Calculated properties

rev-vdW-DF2 gives the band of the Hf-O stretch of OH bonded to Hf (mixed with the antisymmetric Hf-O stretch of O bonded to two Hf; one mode per cell) at the reacting site after the step Hf-O-H* + HfCl4 → Hf-O-HfCl3* + HCl (earlier: HfCl4 binds at O-H and loses Cl as HCl, then H2O replaces the grafted group's Cl with OH, releasing HCl (three times)) on SiO$_2$(101) (α-cristobalite, 4.9 single silanols/nm²) (1.6 nm² cell) (remark: not checked against measurements; the product may have lower forms; less sure, as it couples to atoms that were held) an infrared band strength per cell for out-of-plane polarisation of 0.3 km/mol.